At the r2SCAN+rVV10 with independent particles and HSE06's gap level, LiCuNbBr7 in C2 (gap: HSE06, wavelength: 589, thickness: 500) shows a spread in the absorption edge across light polarizations of 0.09 eV, an α(589 nm) of 21.94 per μm, a maximum theoretical power conversion efficiency (PCE) of a solar absorber layer 500 nm thick of 29.5 % and an ε_∞ (IPA) of 6.89.
At the r2SCAN level, LuAuSi in P6_3mc (non-spin-polarized) shows a rigidity modulus of 53 GPa and a modulus of elasticity of 136 GPa.
At the r2SCAN+D3 level, Eu2Bi2S5 in P-3m1 shows a computed bandgap of 0.00 eV.
According to r2SCAN, Pd5Tl in P-62m has an E_f of -0.15 eV/atom.
According to r2SCAN, MnBr3 in P-31m has a highest magnetic moment on any atom of 4.42 μB, a μ_0M of 0.09 T and a lowest energy among non-FM spin configurations, referenced to FM of -14 meV per magnetic atom.
According to HSE06, LuYO2I2 in R3m has a computed bandgap of 3.14 eV.
At the PBE level, Cr4B9 in R3m shows a mass per unit volume of 5.05 g cm⁻³, an energy relative to competing phases of 21 meV/atom, a crystal binding energy relative to isolated atoms of 5.97 eV/atom and a total density of states (TDOS) at E_F of 0.33 per eV per atom.
According to r2SCAN+rVV10, NiSe6Br2 in P-1 has an E_f of -0.15 eV/atom.
According to r2SCAN, Y2OsIr3B4 in C2 has a compression modulus of 208 GPa.
At the r2SCAN+D4 level, As4O4F12 in C222 shows a mass per unit volume of 3.53 g cm⁻³ and an energy relative to competing phases of -11 meV/atom.
At the r2SCAN+rVV10 level, Tl4(SeO3)(SeO4) in Cm shows a compression modulus of 29 GPa.
According to r2SCAN, Sr2FeP2 in Ibam has a mass per unit volume of 3.96 g cm⁻³ and a crystal binding energy relative to isolated atoms of 4.00 eV/atom.
According to PBE, CaHfIr2 in Fm-3m has an E_f of -0.56 eV/atom.
According to r2SCAN+rVV10, Na2Sr2NF3 in R-3m has a mass per unit volume of 3.91 g cm⁻³, an energy relative to competing phases of 56 meV/atom and a crystal binding energy relative to isolated atoms of 4.20 eV/atom.
According to r2SCAN+rVV10, Cs2PbTeO6 in Fm-3m has a mass per unit volume of 7.57 g cm⁻³, an energy relative to competing phases of 173 meV/atom, a crystal binding energy relative to isolated atoms of 3.67 eV/atom and a total density of states (TDOS) at E_F of 0.55 per eV per atom.
According to HSE06, YAcS3 in Pnma has a computed smallest valence-to-conduction band separation at the same k-point of 1.91 eV.
At the PBE level, CsAlTiO4 in F-43m shows a net magnetization of 0.00 μB per atom.
According to PBE, Cs2AgAsSe4 in Fddd has an E_f of -0.62 eV/atom.
According to r2SCAN+rVV10, Ba2SeI2 in R-3m has a volume per atom of 44.3 Å3/atom.
According to HSE06, B2O2NH in P2_1 has a computed smallest valence-to-conduction band separation at the same k-point of 9.62 eV and a mass per unit volume of 2.99 g cm⁻³.
At the r2SCAN+rVV10 level, NaTi6Cl16 in P-3m1 shows an E_f of -1.98 eV/atom.
At the PBE level, YNi3Al2 in P6/mmm shows a volume per atom of 15.1 Å3/atom.
At the r2SCAN+rVV10 level, Sc2ICl2 in C2/m shows a mass per unit volume of 3.81 g cm⁻³, an energy relative to competing phases of 26 meV/atom and a crystal binding energy relative to isolated atoms of 4.25 eV/atom.
At the HSEsol level, KMgInSb2 in P3m1 shows a computed bandgap of 0.23 eV.
At the r2SCAN level, Mn2Co4SnGe in R-3m shows a mass per unit volume of 9.04 g cm⁻³, an energy relative to competing phases of 15 meV/atom, a crystal binding energy relative to isolated atoms of 4.25 eV/atom and a total density of states (TDOS) at E_F of 0.34 per eV per atom.
According to r2SCAN, Li2TiO3 in P4/nmm has a net magnetization of 0.00 μB per atom.
According to r2SCAN+rVV10, VMnNi2Sb2 in P2_1/m has a mass per unit volume of 8.01 g cm⁻³, an energy relative to competing phases of 148 meV/atom, a crystal binding energy relative to isolated atoms of 4.15 eV/atom and a total density of states (TDOS) at E_F of 0.38 per eV per atom.
According to r2SCAN, a (001) slab of V4Al in I4/mmm has a surface energy of 2.12 J m-2.
According to HSE06, Cs2NiAs2 in P21/c has a computed bandgap of 0.00 eV.
At the HSE06 level, GaRh3Se5 in Pmn2_1 shows a computed smallest valence-to-conduction band separation at the same k-point of 0.77 eV.
According to r2SCAN, NaFePd2 in Fm-3m has an E_f of 0.05 eV/atom.
According to PBE, Lu4Ni in Pbcm has a volume per atom of 25.3 Å3/atom.